r2SCAN + T-matrix and Boltzmann transport run on wurtzite AlN (P63mc), interstitial Fe, charge +2, no free-carrier scattering, averaged over directions (remark: this method missed its lab check on dopants that give free carriers; the defect's scattering is probably a little low) finished: threshold defect concentration (lowering the lattice thermal conductivity at 300 K by 10%) = 8.1e+18 cm⁻³, threshold defect concentration (lowering the lattice thermal conductivity at 300 K by 50%) = 9.9e+19 cm⁻³
HSE06 ΔSCF on r2SCAN geometries run on amorphous In-Ga-Zn oxide (In:Ga:Zn = 2:1:1), Ga atom (with a share of the trapped electrons; neighbours O at 1.88, 1.92 and 1.99 Å; nearest metal Zn at 2.55 Å; 1.58 Å from the defect) at an O vacancy holding one H (charge -1; as H on metal; the missing O was bonded to 1 Ga and 2 Zn; nearest metals Zn at 1.6 Å, Ga at 1.6 Å, Zn at 2.2 Å, Zn at 2.6 Å and In at 3.3 Å) (remark: not checked against measurements; a learned potential made the glass; the structure isn't a minimum in HSE06; it may ionize in a larger cell; metals trap two of the electrons, and in HSE06 such forms are almost never as stable as charge +1; without the cell's charged background, about 0.2 eV higher per unit of positive charge) finished: core-level Ga 2p binding-energy shift (relative to its element's mean in the defect-free film) = -0.79 eV
B2GP-PLYP-D3(BJ)//ωB97X-D3(BJ) run on gaseous GeN, name: germanium mononitride (remark: not checked against measurements; spin-contaminated) finished: vertical ionization energy = 9.58 eV, adiabatic ionization energy = 9.21 eV, vertical electron affinity = 3.18 eV, adiabatic electron affinity = 3.16 eV
HSE06 (partly with r2SCAN force constants) + T-matrix and Boltzmann transport run on wurtzite BeO, Si-on-Be substitution (Si_Be), charge state 0, 1×10²⁰ defects per cm³ (remark: the same calculation in r2SCAN missed its lab check) finished: mean phonon-defect scattering rate from the mass change alone (3 THz) = 0.24 ns⁻¹, mean phonon-defect scattering rate from the mass change alone (4 THz) = 0.89 ns⁻¹, mean phonon-defect scattering rate from the mass change alone (6 THz) = 7.4 ns⁻¹, mean phonon-defect scattering rate from the mass change alone (8 THz) = 51 ns⁻¹, mean phonon-defect scattering rate from the mass change alone (12 THz) = 51 ns⁻¹, mean phonon-defect scattering rate from the mass change alone (16 THz) = 74 ns⁻¹
r2SCAN meta-GGA run on (221) TB in monoclinic HfO2 (remark: not checked against measurements) finished: work of separation to the crystal's plain, relaxed faces = 2.20 J/m², work of cleaving the perfect crystal on the boundary's planes = 3.91 J/m²
optB88-vdW//r2SCAN+rVV10 run on bare W(110) surface, reaction [C4H10O3P]* + MoCl5 → Cl* + [C4H10O3P]MoCl4* at a full inhibitor layer of butylphosphonic acid (bound by BuPO3H2 → PC4H10O3* + ½ H2; 5.4 per nm²), less one molecule per cell,, 1.48 nm² of surface per supercell (remark: not checked against measurements; the reference layer relaxed to a lower form) finished: reaction energy (from the separated reactants to the adsorbed products) = -2.66 eV
PBEsol + Landauer transport run on asymmetric 61.9° grain boundary (1 -5 5)/(-7 -1 1) (Σ17) in fluorite NiSi2 (remark: the same calculation in r2SCAN missed its lab check on pure metals' clean boundaries; may not be converged) finished: specific resistance = 3.10 fΩ m², mean electron reflection probability (incident from the (1 -5 5) grain) = 64.5 %, mean electron reflection probability (incident from the (-7 -1 1) grain) = 63.1 %, Landauer conductance per area = 0.2058 ×10¹⁵ S/m²
HSE06 (partly with r2SCAN force constants) + T-matrix and Boltzmann transport run on GaN, F-on-N substitution (F_N), charge state 0, off-center F resembling a vacancy-interstitial pair, defect density 1e20 cm⁻³, RTA at 300 K (remark: the same calculation in r2SCAN missed its lab check; rough, as an atom is too loosely held to be harmonic) finished: phonon frequency (below which 50% of the heat is carried) = 2.9 THz, phonon mean free path (below which 50% of the heat is carried) = 110 nm
transition-state theory on rev-vdW-DF2//r2SCAN+rVV10 run on bare Cu(111), reaction Hf(MeCp)2Me(OMe) → Hf(MeCp)2(OMe)* + Me* (Hf(MeCp)2Me(OMe) = methoxo(methyl)bis(methylcyclopentadienyl)hafnium) at a full inhibitor layer of butanethiol (bound by BuSH → C4H9S* + ½ H2; 6.1 per nm²), 1.48 nm² cell, gas at 10 Pa (remark: not checked against measurements; a surface atom is drawn up, over an unknown barrier; from a constrained structure, not a true saddle; with estimated vibrations) finished: log10 of the rate constant of the reaction from the adsorbed state in s⁻¹ (250 °C) = -16.1
HSE06 (partly with r2SCAN force constants) + T-matrix run on 3C-SiC (F-43m, #216), Bi-on-Si substitution (Bi_Si), q = +1 (remark: not checked against measurements; the defect's scattering is probably a little low; a weak resonance can come from the cell's size; from a small supercell, whose images affect the defect strongly) finished: resonant phonon-scattering frequency = 3.5 THz
DD-PBE0 run on amorphous indium gallium zinc oxide (In:Ga:Zn = 5:1:6 in atomic ratio) with interstitial hydrogen, sample #3 (162 atoms), Fermi level at the CBM, relative to ½H2 (remark: a learned potential made the glass; not checked against measurements; includes a lasting rearrangement of the glass) finished: formation energy at the most stable site (charge -1, as a hydroxyl beside two trapped electrons) = -0.26 eV
ωB97X-D3(BJ) run on gaseous InMe(SiMe3)⁺, singlet, cation of: methyl(trimethylsilyl)indium finished: Hirshfeld charge on the In atom = 0.74 e, Hirshfeld charge on the methyl ligand = -0.05 e, Hirshfeld charge on the trimethylsilyl ligand = 0.31 e
ωB97M-V/SMD//B3LYP-D4 run on the intermediate in the aqueous oxidation of the Si-Si bond of Si(OH)3-SiH2BH3⁻ (a cluster model of boron-doped silicon) by H2O2, 3 further explicit waters, etchant at 1 mol/L, multistep oxidation; at this point: adduct finished: Si-Si Wiberg bond order (bond to the leaving group) = 0.86, intrinsic atomic orbital charge on the central Si = 1.47 e, intrinsic atomic orbital charge on the leaving Si = 0.22 e
rev-vdW-DF2 run on Si(110) covered with hydrogen except at the reacting site, band of the scissor of SiH2 bonded to two Si (one mode per cell) at the reacting site after the step Si2H6(g) → Si2H5* + H* (at two bonded surface atoms (bare Si and bare Si)), computational cell 1.3 nm² in area (remark: the product may have lower forms) finished: harmonic wavenumber = 878 cm-1
B2GP-PLYP-D3(BJ)//ωB97X-D3(BJ) run on dissociative ionization of gas-phase RuOI by electron impact to give RuO⁺ + I + 2e⁻ (remark: not checked against measurements; includes a large, rough spin-orbit shift; a ground state's spin is unsure) finished: thermochemical threshold energy at 0 K = 11.02 eV
r2SCAN+rVV10 on rescaled PBEsol geometries run on Co (P6_3/mmc, #194), cleavage along a (0001) plane decorated with H interstitials, 4.78 H atoms/nm² (1 per 4 primitive surface cells), charge-neutral supercell, cleaved between atomic layers 1.98 Å apart finished: change in the relaxed work of separation per H atom (its segregation energy from the crystal to the new surface, negative if it embrittles) = -0.67 eV, relative change in the relaxed work of separation (from the pure crystal's) = -10.1 %
RPBE ΔSCF on r2SCAN+rVV10 geometries run on clean RuAl(110) slab, surface Ru atom (bonded to 6 Al and 4 Ru, and to 2 Cl of the adsorbate; 0.2 Å above the adsorbate-free surface's top heavy atom) beside reacted NbCl5 (split into Cl3Nb (on Al and Ru) and 2 × Cl (on Al and Ru)), areal coverage of 1.00 per square nanometer (remark: its lab check passed, but had no case like this; other products may be lower) finished: core-level Ru 3d5/2 binding-energy shift (relative to the substrate's own line) = 0.16 eV
RPBE + dilute-defect thermodynamics run on Al2Sc (Fd-3m, #227), Al vacancy defect (Vac_Al) (remark: not checked against measurements) finished: effective formation energy at low temperature (stoichiometric crystal) = 1.39 eV
ωB97M-V//r2SCAN+rVV10 run on a-SiO2, surface OH number density = 4.1 per nm², etch step (*O)Si(OH)3 + H2O(g) → *OH + Si(OH)4(g) (H2O breaking the last Si-O back bond, with a neighbouring group of the surface as the proton's relay; once the site has reacted with 1 H2O), four-coordinate silicon site, initial bond distances to oxygen 1.61, 1.62, 1.63 and 1.64 Å, 1.45 nm² cell (remark: not checked against measurements; one patch of a glass that a learned potential made; one site of one small amorphous model; the surface is metastable, as it has a lower form) finished: adsorption energy before reaction (negative if bound) = -0.58 eV, reaction energy (from the separated reactants to the separated products) = 0.79 eV, reaction energy (from the separated reactants to the separated products, at the best site found) = 0.71 eV, reaction energy (from the separated reactants to the adsorbed products, before desorption) = -0.48 eV, desorption energy of the gaseous product = 1.27 eV
r2SCAN+rVV10//rev-vdW-DF2 run on CH2NH adsorbed on Ir(111) (remark: the same calculation in rev-vdW-DF2 missed its lab check on binding energies) finished: harmonic free energy of adsorption at 10 Pa (200 °C) = -0.78 eV, harmonic free energy of adsorption at 10 Pa (300 °C) = -0.50 eV, harmonic free energy of adsorption at 10 Pa (400 °C) = -0.22 eV
r2SCAN-D4//ωB97X-D3(BJ) run on gas-phase reaction Si(CH3)3(N(CH3)2) + B(OH)(OSiH3)2 → Si(CH3)3(OB(OSiH3)2) + HN(CH3)2, second reactant: a molecular model of boron's hydroxyl; surface modeled: silica (remark: not checked against measurements) finished: reaction enthalpy at 298 K = -62.4 kJ/mol
ωB97M-V/SMD//B3LYP-D4 with no outer waters run on the aqueous equilibrium [Ga(NH3)5(H2O)]³⁺ + NH3 ⇌ [Ga(NH3)6]³⁺ + H2O (remark: this method missed its lab check; the method's mean absolute error on like measurements is 8.1 log units) finished: log10 of the binding constant at 25 °C = 4.1, standard Gibbs energy of reaction at 25 °C = -23.5 kJ/mol
r2SCAN-D4//ωB97X-D3(BJ) run on the gas-phase ligand exchange TiF4 + Al(C2H5)3 → Ti(C2H5)F3 + Al(C2H5)2F (remark: not checked against measurements) finished: reaction enthalpy at 298 K = -17.2 kJ/mol
RPBE//rev-vdW-DF2 run on AlCl3 adsorbed on the mixed aluminum/nickel-terminated (110) face of NiAl already covered with 7.5 chlorine atoms per square nanometer, slab area 0.94 × 10⁻¹⁴ cm² per cell (remark: the same calculation in rev-vdW-DF2 missed its lab check on clean surfaces; the layer rearranges into a higher form than its reference, and a lower one may exist; an adsorbed state may be short-lived) finished: adsorption energy (negative if bound) = 1.05 eV, change in adsorption energy from the clean surface (positive if weaker) = 1.83 eV
r2SCAN meta-GGA run on chlorine-terminated Si0.5Ge0.5 (100) in the 2×1 reconstruction with singly capped dimer atoms, recoil ejection of Cl from the surface, kick 50° from the outward normal at a random open azimuth to the Cl atom, which has 1 Cl-Ge bond to the surface and is outermost, 1.22 nm² cell at 0 K (remark: Bader's method divides the host's own bonds unreliably) finished: mean Bader charge of the Ge bonded to it (before the kick) = 0.40 e
r2SCAN meta-GGA run on a-GaZnO (Ga:Zn = 1:2), O atom (bonded to 4 Zn; 2.93 Å from the defect) at interstitial H (charge -1; as a hydroxyl; nearest metals Zn at 2.4 Å, Ga at 2.4 Å, Zn at 2.4 Å, Zn at 2.7 Å and Zn at 2.7 Å) (remark: such values missed their lab check; a learned potential made the glass; metals trap two of the electrons, and in HSE06 such forms are almost never as stable as charge +1; the sign means little, as η is near 1) finished: quadrupole coupling C_Q of ¹⁷O = -1.63 MHz, field-gradient asymmetry η = 0.94
r2SCAN meta-GGA run on ScAl7N8 (Cm), Sn on Al's site, an ordered alloy, on the 2a site with 4 N neighbours at a mean 1.91 Å finished: Bader charge of the Sn atom (defect charge +1) = 2.03 e, Bader charge of the Sn atom (defect charge 0) = 1.51 e, Bader charge of the Sn atom (defect charge -1) = 1.08 e, Bader charge of the Sn atom (defect charge -2) = 0.58 e
ωB97M-V//ωB97X-D3(BJ) run on the gas-phase dissociative electron attachment e⁻ + SiMe3(OEt) → SiMe2(OEt)⁻ + CH3 (remark: not checked against measurements) finished: thermochemical threshold energy at 0 K = 3.02 eV
r2SCAN-D4//ωB97X-D3(BJ) run on gaseous Hf(NMe2)3(OH), name: tris(dimethylamido)(hydroxo)hafnium (remark: not checked against measurements; more diffuse functions might bind the anion more; the ion is at best metastable) finished: adiabatic electron affinity = -0.48 eV, anion vertical detachment energy = 0.36 eV
HSE06-D3(BJ)//r2SCAN+rVV10 run on non-crystalline Al2O3 with 7.2 surface OH groups per square nanometer, reaction [C6H13S]* + MoCl5 → Cl* + [C6H13S]MoCl4 at a full inhibitor layer of hexanethiol (bound by HexSH + OH* → C6H13S* + H2O; 4.5 per nm²), less one molecule per cell,, 1.11 nm² of surface per supercell (remark: not checked against measurements; in the adsorbed product the ligand only bridges to the surface; one patch of a glass that a learned potential made; the slab has a lower form) finished: reaction energy (from the separated reactants to the adsorbed products) = -1.94 eV
r2SCAN+rVV10 run on rutile TiO2, (001) film at +1% biaxial strain, space group I212121 (remark: not checked against measurements; its symmetry isn't settled) finished: mean bond length of Ti = 1.957 Å, shortest bond of Ti = 1.907 Å, effective coordination number of Ti = 5.9, largest displacement of Ti from its ideal site = 0.07 Å, largest displacement of O from its ideal site = 0.00 Å
ωB97M-V/SMD//B3LYP-D4 run on first transition state in the aqueous cleavage of the Ge-O bond of GeH(GeH3)2-OH (a cluster model of germanium) by HF with H3O⁺, 3 further explicit waters, etchant at 1 mol/L, its parts already together, associative path; at this point: Ge-F forms and H transfer (remark: a structure keeps a stray imaginary mode) finished: Ge-O Wiberg bond order (bond to the leaving group) = 0.41, intrinsic atomic orbital charge on the central Ge = 0.53 e, intrinsic atomic orbital charge on the leaving O = -0.70 e, Ge-F Wiberg bond order (forming bond) = 0.21